First-principles data

formula  space group  system  measured  method  remark  result
triclinic Hf<sub>7</sub>CeO<sub>16</sub>  P1  -  -  DFT (r2SCAN)  without LO-TO splitting  highest zone-center phonon 729 cm-1
rhombohedral NbAlPbCaO<sub>6</sub>  R3  -  -  DFT (r2SCAN)  -  computed band gap 3.23 eV
(1-20)-oriented triclinic FeW<sub>4</sub>N<sub>70</sub>Br surface  P1  -  -  r2SCAN+rVV10  perhaps lowered by a distortion  surface energy 0.37 J/m2
monoclinic In<sub>15</sub>BiSe<sub>8</sub>S<sub>16</sub>  Cm  -  -  HSEsol  -  formation energy -0.59 eV/atom
orthorhombic Ni<sub>3</sub>CuAs<sub>8</sub>O<sub>16</sub>  C222  -  -  DFT (r2SCAN)  -  computed least direct gap 1.14 eV
monoclinic FeCeGe<sub>2</sub>  P2<sub>1</sub>/m  -  -  DFT (r2SCAN)  the magnetic order is undecided  largest atomic moment 2.75 μB; magnetisation 0.40 T; size of the spin polarisation at Fermi level 25 %
triclinic AlGaAs<sub>2</sub>O<sub>8</sub>  P-1  -  -  r2SCAN+rVV10  -  electrons' distance to the next band at their edge 2.03 eV; holes' least distance to the next band, among the states near their edge 0.01 eV; hole mass in the lightest direction 1.86 mₑ; hole mass in the heaviest direction 18.96 mₑ; distance from the holes' edge to the other spin's 0.00 eV; holes' distance to the next band at their edge 0.30 eV
rhombohedral Ir<sub>6</sub>Sr<sub>3</sub>KO<sub>19</sub>  R3  -  -  DFT (r2SCAN)  -  volume 13.9 Å³/atom
trigonal VMg<sub>3</sub>S<sub>4</sub>  P-3m1  gap: HSE06, wavelength: 589, thickness: 500  -  r2SCAN+rVV10  -  computed Kane energy of the transition across the least direct gap 0.16 eV
triclinic W<sub>8</sub>PtO<sub>23</sub>  P1  -  -  hybrid DFT (HSE06)  -  magnetic moment 0.00 μB/atom
rhombohedral ZnNi<sub>2</sub>Si<sub>3</sub>  R3m  -  -  DFT (r2SCAN)  -  bulk modulus 158 GPa
(010)-oriented orthorhombic Al<sub>7</sub>As<sub>4</sub>PS<sub>3</sub> surface  Pmc2<sub>1</sub>  -  -  r2SCAN+rVV10  -  ionization potential 6.17 eV
PbMnF8  C2/m  -  -  hybrid DFT (HSE06)  -  computed band gap 4.12 eV
Ba4AgHgGeSb  P4/mmm  neutral Ag vacancy  -  DFT (r2SCAN)  -  change of the net moment by a vacancy 0.00 μB
rhombohedral Bi<sub>2</sub>AgTe<sub>4</sub>  R-3m  -  -  r2SCAN+rVV10  -  exfoliation energy 23.1 meV/Å²; exfoliation energy without the dispersion term 6.9 meV/Å²
trigonal Tl<sub>4</sub>P<sub>2</sub>O<sub>7</sub>  P-3m1  -  Tl4P2O7 (phase not stated): density 6.79 g/cm³ (288 to 298 K)  DFT (r2SCAN)  -  density 7.56 g/cm³; energy above competing phases 11 meV/atom; cohesive energy 4.48 eV/atom